Simulation summary

## gaseous GeH2F2, name: difluorogermane
binary-encounter-Bethe (BEB) theory on G0W0 levels//ωB97X-D3(BJ) results
remark: not checked against measurements
total EI cross section (15 eV): 0.118 Å²
total EI cross section (20 eV): 1.14 Å²
total EI cross section (30 eV): 3.08 Å²
total EI cross section (50 eV): 4.96 Å²
total EI cross section (70 eV): 5.63 Å²
total EI cross section (100 eV): 5.83 Å²

## ordered Hf0.5Zr0.5O2 (space group Pc), N-on-O substitution complexed with a Sc-on-Hf substitution (N(O)–Sc(Hf)), polar orthorhombic phase, Hf and Zr in alternate (001) planes, charge +3, spin 1/2, on the O site with 2 Hf and 1 Zr at a mean 2.11 Å, about C1 symmetry, nucleus: N with 2 O at 1.34 to 1.35 Å, 1 Sc at 2.29 Å and 1 Hf at 2.30 Å, part of the defect and with the most spin
DFT-HSE06 results
site-projected net spin of p character (PAW sphere): 0.411 electrons

## amorphous GaZnO_x (Ga/Zn = 1/1), O atom (bonded to 2 Ga and 1 Zn at 1.85 to 1.97 Å), undefected host, quenched structure no. 4
LAK on r²SCAN geometries results
remark: such values missed their lab check; a learned potential made the glass
¹⁷O quadrupolar coupling constant C_Q: 4.36 MHz

## elementary step HCOOH* → COOH* + H* over Ru(10-15) in the presence of 1.8 adsorbed PhEt molecules per nm², 1.69 nm² cell, PhEt: ethylbenzene
r²SCAN+rVV10//rev-vdW-DF2 results
remark: the same calculation in rev-vdW-DF2 missed its lab check on clean surfaces' barriers; an adsorbed state may be short-lived; the saddle is mainly another motion than the bond's breaking
forward barrier E_a,fwd, referenced to the adsorbed reactant: 0.23 eV

## the gas-phase oxidative addition PtCl2(CO) + PH3 → PtH(PH2)Cl2(CO)
ωB97X-D3(BJ) results
remark: a species has a lower, rearranged form; the bond is only partly broken in the product
Hirshfeld charge at the Pt center of the product: 0.33 e

## Ga DB (As_2O back-bonded) near Al2O3/In0.5Ga0.5As(001) with cation termination, 0.5 Å into the In0.5Ga0.5As from interface 2, the lower cation-terminated (001) face of In0.5Ga0.5As against Al2O3, total charge 0, reaction: among the atoms of Ga-H + H′2, a step that breaks In-H and H-H and forms Ga-H, In-O and H-H
DFT-HSE06 results
remark: one path at one site in one model; the reactants have a lower arrangement; not checked against measurements
E_rel of the initial state (ref. charge-neutral passivated site alone and free H2): 0.78 eV

## amorphous La2O3 on amorphous HfO2, O atom (bonded to 4 La at 2.35 to 2.54 Å; 2.4 Å from the defect's centre; 3.1 Å into the amorphous La2O3 from the interface) at an O vacancy (charge +2; 3.5 Å into the amorphous La2O3 from the interface) in a stack
DFT-HSE06 results
remark: one small model of the interface; includes a wider rearrangement of the stack
q_IAO(O) in the ground state: -0.73 e

## MoO2I2* → MoO2I* + I* on Mo(110) precovered with 10.7 H/nm², cell cross-section 1.12 nm^2
r²SCAN+rVV10//rev-vdW-DF2 results
remark: the same calculation in rev-vdW-DF2 missed its lab check on clean surfaces' barriers; it may split as it lands
forward barrier E_a,fwd, referenced to the adsorbed reactant: 0.10 eV

## HfSiO4 (space group I4_1/amd), Ge-on-Hf substitution (Ge(Hf)), spin-polarized, total moment 1 μB at charge state +1 and 0 μB at charge state 0
DFT-r2SCAN results
remark: one charge would lose its carrier to a band; from an extrapolated curve; such values missed their lab check
relaxation energy in charge state +1, from the equilibrium geometry of charge state 0: 0.58 eV
Huang-Rhys parameter for charge state +1, from the relaxed geometry of charge state 0: 14

## hydroxylated monoclinic ZrO2(-111) surface (4.5 bridging OH/nm²), C atom (in C4H13N2Si; bonded to 3 H and N; one of 4 alike) of the adsorbed product of the step O-H* + SiH(NMe2)3 → O-SiH(NMe2)2* + HNMe2, adsorbed at an areal density of 0.75/nm²
HSE06 ΔSCF on r²SCAN+rVV10 geometries results
remark: not checked against measurements; the product may have lower forms
C 1s core-level shift relative to C bonded to 3 H and N in gas-phase SiH(NMe2)3: -0.27 eV

## Co diffusion along the Σ9 (114)[1-10] symmetric tilt grain boundary in fcc Cu
RPBE results
remark: the same calculation in r2SCAN missed its lab check
ΔE for moving the solute from its most stable bulk Cu site to the segregation site (negative = downhill): 0.01 eV

## amorphous SiO2 surface at a coverage of 4.1 F atoms per nm², N atom (bonded to 3 H, and to Si of the surface; donating an H bond to F) of intact adsorbed NH3, adsorbed at an areal density of 0.69/nm²
r²SCAN+rVV10 results
remark: one small patch, and a learned potential made the glass; the surface is metastable, as it has a lower form
shortest N–H bond: 1.01 angstrom
distance from N to its farthest bonded H neighbor: 1.02 angstrom
interatomic distance of the N-Si bond (adsorbate to substrate): 2.03 angstrom
donated H-bond length (H···F): 2.01 angstrom
height relative to the topmost heavy atom of the surface before adsorption: 0.2 angstrom

## substitutional Ir on the W site in amorphous W39Si23N38, arithmetic mean over sites
RPBE on r²SCAN geometries results
remark: not checked against measurements; a learned potential made the glass; only 2 sites gave a value; sites were chosen for an easy hop of the host's atom
vacancy binding energy, E_b, with a neighbouring W vacancy (positive if attractive): -0.09 eV
vacancy-hop activation energy relative to W self-diffusion (migration barrier difference minus binding energy): 0.03 eV

## Mo3Al (space group Pm-3n), vacancy-mediated migration of Co, at a Mo lattice site with a paired Mo vacancy, rich limits bounded by the pure elements or by spontaneously forming vacancies, no competing compounds included
optB86b-vdW on r²SCAN geometries results
remark: the same calculation in r2SCAN missed its lab check; an upper bound; diffusion in real samples may be far faster
activation energy of diffusion with equilibrium vacancies, Mo-rich: 5.62 eV
activation energy of diffusion with equilibrium vacancies, Al-rich: 5.32 eV

## TaCl5* → TaCl4* + Cl* on Si-terminated TaSi2(10-12) with 11.8 Si/nm² preadsorbed, cell cross-section 1.53 nm^2
rev-vdW-DF2 results
remark: this method missed its lab check on clean surfaces' barriers; a ligand has nearly left the adsorbed molecule
forward barrier E_a,fwd, referenced to the adsorbed reactant: 0.04 eV

## Si–O bond cleavage in Si(OSiH3)F2-OSiH3 (a cluster model of SiO2) by H3PO4 together with H3O⁺ in aqueous solution, associative route in 1 M pre-associated etchant with 3 extra explicit solvent waters
ωB97M-V/SMD//B3LYP-D4 results
remark: this method missed its lab check; the change with temperature is unreliable
overall free-energy barrier ΔG‡ (80 °C, largest climb from the reactants or any earlier minimum): 81.9 kJ mol⁻¹
log₁₀(k_TST/s⁻¹) per bond (80 °C, [preassociated etchant] = 1 M): 0.7
overall free-energy barrier ΔG‡ (160 °C, largest climb from the reactants or any earlier minimum): 99.2 kJ mol⁻¹
log₁₀(k_TST/s⁻¹) per bond (160 °C, [preassociated etchant] = 1 M): 1.0

## splitting of surface-bound SiF2CH3 into surface-bound SiFCH3 and one fluorine adatom on the molybdenum/silicon-terminated (110) face of tetragonal MoSi2
rev-vdW-DF2 results
Si-F separation at the saddle point for the dissociating bond: 2.73 angstrom
ν‡ (magnitude of the imaginary frequency, fixed slab): 41 1/cm
q_ads(TS), net Bader charge: -0.78 e
ZPE correction to the forward barrier: -0.04 eV

## Nb(CH3)3Cl2 adsorbed on Si-terminated NbSi2(10-12) precovered with 7.8 Cl per nm², 1.53 nm² cell
r²SCAN+rVV10//rev-vdW-DF2 results
remark: the same calculation in rev-vdW-DF2 missed its lab check on clean surfaces; the surface itself rearranges; an adsorbed state may be short-lived; the layer has a lower arrangement that the search missed
E_ads (negative if bound): -0.52 eV

## Ta (space group Im-3m), vacancy-mediated migration of Ca, substitutional on the Ta site, paired with V_Ta
RPBE on r²SCAN geometries results
remark: the same calculation in r2SCAN missed its lab check on differences between solutes; may not be converged with the cell's size
E_a for diffusion, equilibrium c_v: 2.87 eV
extrinsic diffusion activation energy (fixed vacancy concentration): -0.08 eV

## hydroxylated wurtzite ZnO(0001), with 5.6 bridging OH per nm², surface O atom (bonded to H and 2 Zn; 0.1 Å above the adsorbate-free surface's top heavy atom; one of 2 alike) beside the adsorbed product of the step O-H* + Hf(NMe2)4 → O-Hf(NMe2)3* + HNMe2, coverage 0.92 per nm²
r²SCAN+rVV10 results
remark: the slab has an unscreened polarization field; the product may have lower forms
bond length d(O-H): 0.97 angstrom
shortest O–Zn bond: 2.02 angstrom
distance from O to its farthest bonded Zn neighbor: 2.03 angstrom

## short-circuited TiN(111)/Al0.67Sc0.33N(0001)/TiN(111) capacitor with a wurtzite film and Ti-terminated electrodes, 8 cation planes thick, zigzag ordering of the rarer cation, rock-salt TiN electrode strained to the film, abrupt single-domain, Nb substituted for all metal of the first electrode plane at the top interface, P oriented away from the top interface
HSE06 band edges on the r²SCAN+rVV10 line-up results
remark: this method missed its lab check; the electrode is strained by up to 5.6%
n-type SBH (polarization away from the interface): 1.07 eV
electron Schottky barrier height with polarization pointing toward the interface: 2.10 eV
depth of the valence-band maximum below the electrode Fermi level (P away from the interface): 3.23 eV
Φ_p (P pointing toward the interface): 2.20 eV

## the aqueous cleavage of the Si-N bond of Si(OH)3-NH2 (a cluster model of silicon nitride) by OH⁻, 2 further explicit waters, etchant at 1 mol/L, associative path
ωB97M-V/SMD//B3LYP-D4 results
remark: this method missed its lab check
relative Gibbs energy of the pre-reactive complex (25 °C, separated reactants as zero): -5.5 kJ mol⁻¹
Gibbs free energy of the first transition state (Si-O bond formation) relative to the separated reactants at 25 °C: 38.8 kJ mol⁻¹
relative Gibbs energy of intermediate 1 (adduct, 25 °C, separated reactants = 0): 7.7 kJ mol⁻¹
G_rel of the 2nd TS (H transfer, 25 °C, reference: reactants at infinite separation): 22.8 kJ mol⁻¹
Gibbs energy ΔG of the 2nd intermediate (addition complex) relative to the infinitely separated reactants at 25 °C: -1.0 kJ mol⁻¹
ΔG(TS3, H transfer) vs. separated reactants at 25 °C: 2.1 kJ mol⁻¹

## hydroxylated monoclinic HfO2(-111), with 2.3 terminal OH and 2.3 bridging OH per nm², band of the O-H stretch of OH bonded to Hf (one mode per cell) at the reacting site before the step O-H* + RuCp2 → O-Ru(C5H5)* + CpH, 1.3 nm² cell
r²SCAN+rVV10 results
remark: such values missed their lab check in r2SCAN+rVV10
harmonic vibrational wavenumber ν̃: 3813 1/cm
0→1 transition wavenumber (Morse oscillator estimate): 3626 1/cm
harmonic vibrational frequency upon H-to-D isotopic substitution: 2775 1/cm

## an extra Pt atom in amorphous Cu50Zr50, relaxed from the largest voids, mean over sites
RPBE on r²SCAN geometries results
remark: not checked against measurements; a learned potential made the glass
solution energy referenced to bulk Pt: -1.73 eV